Simulation summary

compound; space group; case; functional; remark; E_vac − E_CBM [eV]
AlPSiS; P3m1, no. 156; ultrathin sheet, 2-layer stack; PBEsol+D3(BJ); doubtful; 5.01